{"compound": "ZrRh6Ga5", "space_group": "Cmmm", "method": "DFT-r2SCAN", "zz component of the Zr electric-field-gradient tensor in its principal axis system [×10²¹ V/m²]": -0.24, "quadrupole asymmetry parameter for zirconium": 0.37, "unsigned quadrupole coupling constant (QCC) of Zr [MHz]": 1.01, "Zr NQR frequency ν_NQR (highest line) [MHz]": 0.297}
{"compound": "AgAuTeS3", "space_group": "P21/m", "method": "DFT-r2SCAN", "zz component of the Ag electric-field-gradient tensor in its principal axis system [×10²¹ V/m²]": -9.18, "quadrupole asymmetry parameter for silver": 0.40, "zz component of the Te electric-field-gradient tensor in its principal axis system [×10²¹ V/m²]": -81.9, "quadrupole asymmetry parameter for tellurium": 0.35}
{"compound": "ordered Hf0.25Ti0.75In", "space_group": "Pmma", "method": "DFT-r2SCAN", "zz component of the Hf electric-field-gradient tensor in its principal axis system [×10²¹ V/m²]": 11.4, "quadrupole asymmetry parameter for hafnium": 0.27, "unsigned quadrupole coupling constant (QCC) of Hf [MHz]": 933, "Hf NQR frequency ν_NQR (highest line) [MHz]": 198}
{"compound": "BaLaBiCuO5", "space_group": "P4mm", "method": "r²SCAN+U", "zz component of the Cu electric-field-gradient tensor in its principal axis system [×10²¹ V/m²]": -14.0, "quadrupole asymmetry parameter for copper": 0.00, "unsigned quadrupole coupling constant (QCC) of Cu [MHz]": 74.3, "Cu NQR frequency ν_NQR (highest line) [MHz]": 37.1}
{"compound": "C10H8Er2N4O14S", "space_group": "C2/c", "method": "r²SCAN+rVV10", "zz component of the S electric-field-gradient tensor in its principal axis system [×10²¹ V/m²]": -1.27, "quadrupole asymmetry parameter for sulfur": 0.40, "unsigned quadrupole coupling constant (QCC) of S [MHz]": 2.13, "S NQR frequency ν_NQR (highest line) [MHz]": 1.09}
{"compound": "Cr3C", "space_group": "Cmcm", "method": "DFT-r2SCAN", "zz component of the C electric-field-gradient tensor in its principal axis system [×10²¹ V/m²]": -0.54, "quadrupole asymmetry parameter for carbon": 0.03}
{"compound": "TiNbV", "space_group": "P4/nmm", "method": "DFT-r2SCAN", "zz component of the Ti electric-field-gradient tensor in its principal axis system [×10²¹ V/m²]": -1.66, "quadrupole asymmetry parameter for titanium": 0.00, "unsigned quadrupole coupling constant (QCC) of Ti [MHz]": 9.90, "Ti NQR frequency ν_NQR (highest line) [MHz]": 2.12, "zz component of the Nb electric-field-gradient tensor in its principal axis system [×10²¹ V/m²]": -0.23, "quadrupole asymmetry parameter for niobium": 0.00}
{"compound": "Mg2IrH5", "space_group": "I4mm", "method": "DFT-r2SCAN", "zz component of the Mg electric-field-gradient tensor in its principal axis system [×10²¹ V/m²]": -0.62, "quadrupole asymmetry parameter for magnesium": 0.64, "unsigned quadrupole coupling constant (QCC) of Mg [MHz]": 2.97, "Mg NQR frequency ν_NQR (highest line) [MHz]": 0.835}
{"compound": "Ag2SbCl8", "space_group": "C2/m", "method": "r²SCAN+rVV10", "zz component of the Ag electric-field-gradient tensor in its principal axis system [×10²¹ V/m²]": -6.11, "quadrupole asymmetry parameter for silver": 0.87, "zz component of the Sb electric-field-gradient tensor in its principal axis system [×10²¹ V/m²]": -2.53, "quadrupole asymmetry parameter for antimony": 0.80, "unsigned quadrupole coupling constant (QCC) of Sb [MHz]": 33.2, "Sb NQR frequency ν_NQR (highest line) [MHz]": 9.07}
{"compound": "YRu4B4", "space_group": "I41/acd", "method": "DFT-r2SCAN", "zz component of the Y electric-field-gradient tensor in its principal axis system [×10²¹ V/m²]": -3.65, "quadrupole asymmetry parameter for yttrium": 0.14, "zz component of the Ru electric-field-gradient tensor in its principal axis system [×10²¹ V/m²]": -5.60, "quadrupole asymmetry parameter for ruthenium": 0.90, "unsigned quadrupole coupling constant (QCC) of Ru [MHz]": 62.3, "Ru NQR frequency ν_NQR (highest line) [MHz]": 16.7}
{"compound": "LaCo2GaC", "space_group": "Cmcm", "method": "DFT-r2SCAN", "zz component of the C electric-field-gradient tensor in its principal axis system [×10²¹ V/m²]": -2.76, "quadrupole asymmetry parameter for carbon": 0.26}
{"compound": "La4AuGeN", "space_group": "Cmcm", "method": "DFT-r2SCAN", "zz component of the Ge electric-field-gradient tensor in its principal axis system [×10²¹ V/m²]": -3.60, "quadrupole asymmetry parameter for germanium": 0.39, "unsigned quadrupole coupling constant (QCC) of Ge [MHz]": 17.1, "Ge NQR frequency ν_NQR (highest line) [MHz]": 2.81, "zz component of the N electric-field-gradient tensor in its principal axis system [×10²¹ V/m²]": 2.65, "quadrupole asymmetry parameter for nitrogen": 0.06}
{"compound": "Ti3NbO8", "space_group": "Cmc21", "method": "r²SCAN+U", "zz component of the Nb electric-field-gradient tensor in its principal axis system [×10²¹ V/m²]": 2.37, "quadrupole asymmetry parameter for niobium": 0.77, "unsigned quadrupole coupling constant (QCC) of Nb [MHz]": 18.3, "Nb NQR frequency ν_NQR (highest line) [MHz]": 2.90}
{"compound": "Hf4PdAu", "space_group": "P4/mmm", "method": "DFT-r2SCAN", "zz component of the Pd electric-field-gradient tensor in its principal axis system [×10²¹ V/m²]": -6.55, "quadrupole asymmetry parameter for palladium": 0.00, "unsigned quadrupole coupling constant (QCC) of Pd [MHz]": 105, "Pd NQR frequency ν_NQR (highest line) [MHz]": 31.4}
{"compound": "LuYN2", "space_group": "R-3m", "method": "DFT-r2SCAN", "zz component of the N electric-field-gradient tensor in its principal axis system [×10²¹ V/m²]": -0.022, "quadrupole asymmetry parameter for nitrogen": 0.00, "unsigned quadrupole coupling constant (QCC) of N [MHz]": 0.011, "N NQR frequency ν_NQR (highest line) [MHz]": 0.008}
{"compound": "Mg(HSeO3)2·4H2O", "space_group": "C2/c", "method": "r²SCAN+rVV10", "zz component of the Mg electric-field-gradient tensor in its principal axis system [×10²¹ V/m²]": -0.97, "quadrupole asymmetry parameter for magnesium": 0.67, "unsigned quadrupole coupling constant (QCC) of Mg [MHz]": 4.68, "Mg NQR frequency ν_NQR (highest line) [MHz]": 1.31, "zz component of the Se electric-field-gradient tensor in its principal axis system [×10²¹ V/m²]": -36.2, "quadrupole asymmetry parameter for selenium": 0.34}
{"compound": "NaPbAcCl6", "space_group": "P42nm", "method": "r²SCAN+rVV10", "zz component of the Ac electric-field-gradient tensor in its principal axis system [×10²¹ V/m²]": 15.0, "quadrupole asymmetry parameter for actinium": 0.71}
{"compound": "Sr2PdAg3Sn4", "space_group": "P-4m2", "method": "DFT-r2SCAN", "zz component of the Sr electric-field-gradient tensor in its principal axis system [×10²¹ V/m²]": 1.05, "quadrupole asymmetry parameter for strontium": 0.54, "unsigned quadrupole coupling constant (QCC) of Sr [MHz]": 7.76, "Sr NQR frequency ν_NQR (highest line) [MHz]": 1.26, "zz component of the Pd electric-field-gradient tensor in its principal axis system [×10²¹ V/m²]": 1.40, "quadrupole asymmetry parameter for palladium": 0.00}
{"compound": "RuPSe", "space_group": "P21/c", "method": "DFT-r2SCAN", "zz component of the Se electric-field-gradient tensor in its principal axis system [×10²¹ V/m²]": -13.2, "quadrupole asymmetry parameter for selenium": 0.26}
{"compound": "Ca2Zn3", "space_group": "Immm", "method": "DFT-r2SCAN", "zz component of the Ca electric-field-gradient tensor in its principal axis system [×10²¹ V/m²]": -0.89, "quadrupole asymmetry parameter for calcium": 0.95, "unsigned quadrupole coupling constant (QCC) of Ca [MHz]": 0.874, "Ca NQR frequency ν_NQR (highest line) [MHz]": 0.169}
{"compound": "Ag2In2SiS6", "space_group": "Cc", "method": "DFT-r2SCAN", "zz component of the Si electric-field-gradient tensor in its principal axis system [×10²¹ V/m²]": 0.49, "quadrupole asymmetry parameter for silicon": 0.84}
{"compound": "BaLaPt2", "space_group": "R-3m", "method": "DFT-r2SCAN", "zz component of the Ba electric-field-gradient tensor in its principal axis system [×10²¹ V/m²]": -4.20, "quadrupole asymmetry parameter for barium": 0.00, "unsigned quadrupole coupling constant (QCC) of Ba [MHz]": 24.0, "Ba NQR frequency ν_NQR (highest line) [MHz]": 12.0, "zz component of the La electric-field-gradient tensor in its principal axis system [×10²¹ V/m²]": 2.95, "quadrupole asymmetry parameter for lanthanum": 0.00}
{"compound": "Hf2Pd2Cu2InAl", "space_group": "P-4m2", "method": "DFT-r2SCAN", "zz component of the Pd electric-field-gradient tensor in its principal axis system [×10²¹ V/m²]": 2.49, "quadrupole asymmetry parameter for palladium": 0.65, "unsigned quadrupole coupling constant (QCC) of Pd [MHz]": 39.8, "Pd NQR frequency ν_NQR (highest line) [MHz]": 11.2, "zz component of the Cu electric-field-gradient tensor in its principal axis system [×10²¹ V/m²]": 0.92, "quadrupole asymmetry parameter for copper": 0.72}
{"compound": "MnAl5", "space_group": "Pmma", "method": "DFT-r2SCAN", "zz component of the Mn electric-field-gradient tensor in its principal axis system [×10²¹ V/m²]": -0.90, "quadrupole asymmetry parameter for manganese": 0.43, "unsigned quadrupole coupling constant (QCC) of Mn [MHz]": 7.16, "Mn NQR frequency ν_NQR (highest line) [MHz]": 2.08}
{"compound": "Ba2Sn2Bi", "space_group": "Cmmm", "method": "r²SCAN+rVV10", "zz component of the Ba electric-field-gradient tensor in its principal axis system [×10²¹ V/m²]": 7.08, "quadrupole asymmetry parameter for barium": 0.61, "unsigned quadrupole coupling constant (QCC) of Ba [MHz]": 40.4, "Ba NQR frequency ν_NQR (highest line) [MHz]": 21.4, "zz component of the Sn electric-field-gradient tensor in its principal axis system [×10²¹ V/m²]": -15.1, "quadrupole asymmetry parameter for tin": 0.04}
{"compound": "Na3ScI4Br2", "space_group": "C2", "method": "r²SCAN+rVV10", "zz component of the Sc electric-field-gradient tensor in its principal axis system [×10²¹ V/m²]": -0.89, "quadrupole asymmetry parameter for scandium": 0.31, "unsigned quadrupole coupling constant (QCC) of Sc [MHz]": 4.71, "Sc NQR frequency ν_NQR (highest line) [MHz]": 1.00, "zz component of the Br electric-field-gradient tensor in its principal axis system [×10²¹ V/m²]": 9.62, "quadrupole asymmetry parameter for bromine": 0.60}
{"compound": "Ca2Ir3ZnSi4", "space_group": "P-4m2", "method": "DFT-r2SCAN", "zz component of the Ca electric-field-gradient tensor in its principal axis system [×10²¹ V/m²]": 1.72, "quadrupole asymmetry parameter for calcium": 0.36, "unsigned quadrupole coupling constant (QCC) of Ca [MHz]": 1.70, "Ca NQR frequency ν_NQR (highest line) [MHz]": 0.359, "zz component of the Zn electric-field-gradient tensor in its principal axis system [×10²¹ V/m²]": 1.98, "quadrupole asymmetry parameter for zinc": 0.00}
{"compound": "AgCrTe4", "space_group": "P2/m", "method": "r²SCAN+rVV10", "zz component of the Ag electric-field-gradient tensor in its principal axis system [×10²¹ V/m²]": 7.93, "quadrupole asymmetry parameter for silver": 0.25, "zz component of the Cr electric-field-gradient tensor in its principal axis system [×10²¹ V/m²]": -1.25, "quadrupole asymmetry parameter for chromium": 0.80, "unsigned quadrupole coupling constant (QCC) of Cr [MHz]": 4.53, "Cr NQR frequency ν_NQR (highest line) [MHz]": 2.50}
{"compound": "Pd2CuAu", "space_group": "P4/mmm", "method": "DFT-r2SCAN", "zz component of the Pd electric-field-gradient tensor in its principal axis system [×10²¹ V/m²]": -1.50, "quadrupole asymmetry parameter for palladium": 0.00, "unsigned quadrupole coupling constant (QCC) of Pd [MHz]": 24.0, "Pd NQR frequency ν_NQR (highest line) [MHz]": 7.19, "zz component of the Cu electric-field-gradient tensor in its principal axis system [×10²¹ V/m²]": -0.98, "quadrupole asymmetry parameter for copper": 0.00}
{"compound": "La3GdO4Br4", "space_group": "P4mm", "method": "DFT-r2SCAN", "zz component of the Gd electric-field-gradient tensor in its principal axis system [×10²¹ V/m²]": 19.5, "quadrupole asymmetry parameter for gadolinium": 0.00, "unsigned quadrupole coupling constant (QCC) of Gd [MHz]": 600, "Gd NQR frequency ν_NQR (highest line) [MHz]": 300}
{"compound": "Ba2Te3O8", "space_group": "C2/c", "method": "r²SCAN+rVV10", "zz component of the Ba electric-field-gradient tensor in its principal axis system [×10²¹ V/m²]": 6.83, "quadrupole asymmetry parameter for barium": 0.29, "unsigned quadrupole coupling constant (QCC) of Ba [MHz]": 39.0, "Ba NQR frequency ν_NQR (highest line) [MHz]": 19.8}
{"compound": "BaAgSb", "space_group": "I41md", "method": "r²SCAN+rVV10", "zz component of the Ba electric-field-gradient tensor in its principal axis system [×10²¹ V/m²]": -4.91, "quadrupole asymmetry parameter for barium": 0.66, "unsigned quadrupole coupling constant (QCC) of Ba [MHz]": 28.0, "Ba NQR frequency ν_NQR (highest line) [MHz]": 15.0, "zz component of the Ag electric-field-gradient tensor in its principal axis system [×10²¹ V/m²]": 19.4, "quadrupole asymmetry parameter for silver": 0.01}